DFT results

r2SCAN+rVV10 with HSE06 band edges run on h-BN in P63/mmc, interstitial Cu, in the growth that favours it most, with chemical potentials relative to the elements of 0 eV for Cu (remark: a lower state may be missing; not checked against measurements) finished: charge-state +1 formation energy (E_F at the VB maximum) = 0.48 eV, charge-state 0 formation energy (E_F at the VB maximum) = 4.61 eV, charge-state -1 formation energy (E_F at the VB maximum) = 9.12 eV, charge-state -2 formation energy (E_F at the VB maximum) = 15.10 eV, formation energy ΔE_f with the Fermi level at the center of the bandgap = 3.24 eV
r2SCAN+rVV10 with HSE06 band edges run on Ge4Se3S in P-1, triclinic, bismuth substituting for germanium (Bi_{Ge}), ordered alloy, 2i, first shell of 1 S plus 2 Se averaging 2.53 Å, optimal growth conditions for this defect, elemental-referenced chemical potentials -0.37 eV for Bi and 0 eV for Ge (remark: not checked against measurements) finished: charge-state +1 formation energy (E_F at the VB maximum) = -0.15 eV, charge-state -1 formation energy (E_F at the VB maximum) = 2.15 eV, formation energy ΔE_f with the Fermi level at the center of the bandgap = 0.58 eV
r2SCAN+rVV10 with HSE06 band edges run on orthorhombic antimony selenide in Pnma, orthorhombic, arsenic in an interstitial position (As_{i}), growth conditions chosen to minimise the dopant's formation energy, As chemical potential 0 eV referenced to the element (remark: a lower state may be missing; not checked against measurements) finished: charge-state -3 formation energy (E_F at the VB maximum) = 4.69 eV, formation energy ΔE_f with the Fermi level at the center of the bandgap = 1.27 eV
r2SCAN with HSE06 band edges run on Zn4SeS3 in P-43m, cubic, tungsten in an interstitial position (W_{i}), ordered alloy, under the most favorable growth conditions for the defect, Δμ_W = 0 eV relative to the elemental phase (remark: a lower state may be missing; not checked against measurements) finished: charge-state +2 formation energy (E_F at the VB maximum) = 2.38 eV, charge-state +1 formation energy (E_F at the VB maximum) = 4.08 eV, charge-state 0 formation energy (E_F at the VB maximum) = 6.53 eV, charge-state -1 formation energy (E_F at the VB maximum) = 9.27 eV, charge-state -2 formation energy (E_F at the VB maximum) = 12.95 eV, formation energy ΔE_f with the Fermi level at the center of the bandgap = 5.41 eV
HSE run on Al2SbAs in P-4m2, B on Sb's site, an ordered alloy, with the pure elements as reservoirs (remark: not converged with the cell's size; not checked against measurements) finished: charge-state -1 formation energy (E_F at the VB maximum) = 3.36 eV
HSE run on rhombohedral LaAlO3 in R-3c, W on Al's site, with the pure elements as reservoirs (remark: a hybrid suits this metal reservoir poorly; not checked against measurements) finished: charge-state -1 formation energy (E_F at the VB maximum) = 11.44 eV
r2SCAN with HSE06 band edges + a polaron self-interaction correction run on inverse spinel zinc orthostannate in P4122, tetragonal, titanium substituting for zinc (Ti_{Zn}), Wyckoff site 4a, coordination number 6 with O ligands, mean distance 2.13 Å, optimal growth conditions for this dopant, elemental-referenced chemical potentials -4.46 eV (Ti) and -0.48 eV (Zn) (remark: not checked against measurements) finished: charge-state +1 formation energy (E_F at the VB maximum) = -2.58 eV
HSE run on HfZrO4 in P-1, Rh on Hf's site, an ordered alloy, with the pure elements as reservoirs (remark: a hybrid suits this metal reservoir poorly; not checked against measurements) finished: charge-state -3 formation energy (E_F at the VB maximum) = 20.01 eV
r2SCAN+rVV10 with HSE06 band edges + a hydrogenic model with r2SCAN's band mass run on rhombohedral antimony telluride, strontium substituting for antimony (Sr_{Sb}), growth conditions chosen to minimise the dopant's formation energy, chemical potentials of -4.04 eV (Sr) and -0.33 eV (Sb) referenced to the elements (remark: an unsure finite-size correction; not checked against measurements) finished: charge-state 0 formation energy (E_F at the VB maximum) = 0.63 eV
r2SCAN with HSE06 band edges run on Al7BN8 in Cm, monoclinic, iron substituting for aluminum (Fe_{Al}), ordered alloy, 4b site with 4 N nearest neighbors at an average distance of 1.90 Å, under the growth conditions most favorable for the defect, Δμ_Fe = 0 eV and Δμ_Al = -2.23 eV relative to the elemental phases (remark: the host itself is unstable; the chemical potentials are unsure; an unsure finite-size correction; not checked against measurements) finished: charge-state +3 formation energy (E_F at the VB maximum) = -1.38 eV, charge-state -3 formation energy (E_F at the VB maximum) = 14.66 eV
r2SCAN with HSE06 band edges run on rutile magnesium fluoride, bromine substituting for fluorine (Br_{F}), growth conditions chosen to minimise the dopant's formation energy, chemical potentials of -2.57 eV (Br) and -5.76 eV (F) referenced to the elements (remark: not checked against measurements) finished: charge-state +1 formation energy (E_F at the VB maximum) = 0.02 eV, charge-state 0 formation energy (E_F at the VB maximum) = 2.38 eV, formation energy ΔE_f with the Fermi level at the center of the bandgap = 2.38 eV
r2SCAN with HSE06 band edges run on silicon carbodiimide nitride in Aea2, orthorhombic, vanadium substituting for silicon, for atomic reservoirs at Δμ(V) = -2.71 eV and Δμ(Si) = -2.98 eV, zero being the pure element (remark: the host itself is unstable; the chemical potentials are unsure; an unsure finite-size correction; not checked against measurements) finished: charge-state -3 formation energy (E_F at the VB maximum) = 16.30 eV